First-principles data

Crystal & Space group & Case & Theory & Result \\
\hline
Mg$_2$NiZn$_3$ & R$\bar{3}$m & - & r2SCAN meta-GGA & width of hyperbolic range 0.00 eV; mean interband ε2 from 800 to 2500 nm 37 \\
La$_4$MgO$_{12}$Ti$_3$ & P$\bar{1}$ & - & r2SCAN+U & elastic constant (C24) 15.5 GPa; elastic constant (C25) 4.8 GPa; elastic constant (C26) -7.6 GPa; elastic constant (C34) -0.5 GPa; elastic constant (C35) -7.1 GPa; elastic constant (C36) 3.2 GPa \\
CrNi$_{15}$Zn$_4$ & P4/mmm & - & r2SCAN meta-GGA & states at the Fermi level 0.67 per eV per atom \\
Pd8AsS2 & C2/m & - & r2SCAN meta-GGA & electrons per atom (filled shells, Pd 4d) 9.2; band centre from the Fermi level (filled shells, Pd 4d) -2.98 eV; electrons per atom (filled shells, As 4s) 1.6; band centre from the Fermi level (filled shells, As 4s) -12.18 eV; electrons per atom (filled shells, As 4p) 3.4; band centre from the Fermi level (filled shells, As 4p) -5.07 eV \\
Ca$_4$CuZn & P4/mmm & - & r2SCAN meta-GGA & permittivity at 633 nm (ε1) -11; permittivity at 633 nm (ε2) 6.9 \\
C6H4F8N2P4 & P-1 & - & r2SCAN+rVV10 & nearest neighbours (C–H) 1.08 Å; nearest neighbours (C–C) 1.39 Å; nearest neighbours (C–N) 1.44 Å; nearest neighbours (P–F) 1.59 Å \\
AuLa$_2$Sn & Amm2 & - & r2SCAN meta-GGA & permittivity at 633 nm (ε1) 1.4; permittivity at 633 nm (ε2) 18 \\
BaMg$_{12}$ & I4/mmm & - & r2SCAN meta-GGA & unscreened plasma energy of free electrons 4.07 eV; least unscreened plasma energy over polarisations 3.49 eV; lowest plasmon 10.11 eV; plasmonic quality −ε1/ε2 at 633 nm 1.6; sunlight absorbed by an opaque piece 19 %; daylight through a 10 nm film 24 % \\
Au$_2$Pd$_5$Ta & I4/mmm & - & r2SCAN meta-GGA & mean interband ε2 from 800 to 2500 nm 34 \\
Al$_2$GaN$_3$ & Cm & - & r2SCAN meta-GGA & shear modulus 126 GPa; Young's modulus 313 GPa; Poisson ratio 0.25; density 4.27 g/cm³; hydrostatic bulk modulus 206 GPa; universal anisotropy index 0.07 \\
Li$_2$S$_4$ScY & P2/m & - & r2SCAN meta-GGA & electrons per atom (filled shells, Y 4d) 1.8; electrons per atom (filled shells, Sc 3d) 1.6; electrons per atom (filled shells, S 3p) 4.9; band centre from the valence band top (filled shells, S 3p) -1.90 eV \\
YZr2Ru & Immm & 99Ru Mössbauer spectrum & r2SCAN meta-GGA & isomer shift against Ru metal (Ru) 0.08 mm/s; quadrupole coupling (Ru) 0.47 mm/s; field gradient Vzz (Ru) 6.03 ×10²¹ V/m²; field gradient's asymmetry (Ru) 0.83 \\
Cu$_3$MnS$_4$ & I$\bar{4}$2m & - & r2SCAN meta-GGA & site moments (Mn) 3.37 μB; site moments (S) -0.17 μB \\
Cu$_2$IrO$_5$ & C2/c & - & r2SCAN meta-GGA & elastic constant (C44) 54.8 GPa; elastic constant (C55) 83.3 GPa; elastic constant (C66) 46.3 GPa; elastic constant (C15) 37.8 GPa; elastic constant (C25) 21.4 GPa; elastic constant (C35) -5.2 GPa \\
copper hydroxyphosphate & P2$_1$/c & - & r2SCAN meta-GGA & hole mass (at 18° from the normal to the bc plane) 4.3 m_e; hole mass (along b) 8.1 m_e; hole mass (at 18° from c) 12 m_e \\
F$_6$Ga$_2$Ti & C2/m & - & r2SCAN+U+rVV10 & mean Bader charge (Ga) 0.91 e; mean Bader charge (Ti) 2.57 e; mean Bader charge (F) -0.73 e \\
AgMg$_5$Pd$_3$ & P6$_3$/mcm & - & r2SCAN meta-GGA & formation energy -0.48 eV/atom \\
Sr2Mg2Au & C2/c & - & r2SCAN meta-GGA & electrons per atom (filled shells, Au 5d) 9.8; band centre from the Fermi level (filled shells, Au 5d) -4.71 eV \\
K3CoO3 & P63/m & - & HSE06 hybrid DFT & computed band gap 3.59 eV \\
HfPd$_2$Zn & P4/mmm & - & r2SCAN meta-GGA & interband ε2 (3 eV) 8.2; interband ε2 (5 eV) 11 \\
Cu$_4$MgPd & F$\bar{4}$3m & - & r2SCAN meta-GGA & permittivity at 633 nm (ε1) -9.3; permittivity at 633 nm (ε2) 19 \\
F$_8$In$_2$NpSr & Pmmm & - & r2SCAN+U & magnetic moment 0.25 μB/atom \\
CuO$_6$Pd$_3$ & Cmmm & - & r2SCAN+U & field gradient Vzz (Cu) -21.1 ×10²¹ V/m²; field gradient's asymmetry (Cu) 0.09; quadrupole coupling size (Cu) 112 MHz; highest NQR line (Cu) 56.1 MHz \\
Sb & Pm-3m & - & r2SCAN+rVV10 & states at the Fermi level per eV per atom of its element (Sb 5s) 0.056; states at the Fermi level per eV per atom of its element (Sb 5p) 0.39 \\